Computed values

formula	system	theory	remark	²⁷Al Fermi contact coupling A_iso [MHz]	b(²⁷Al) = (A∥ − A_iso)/2 [MHz]
corundum (Al2O3)	Si(Al)–H(i), charge -1, spin 1/2, about C3 symmetry, nucleus: Al with 6 O at 1.78 to 1.99 Å, 3.94 Å from the atom with the most spin, mean of 3 alike	hybrid DFT (HSE06)	the isotropic part lacks core polarization	5.28	0.50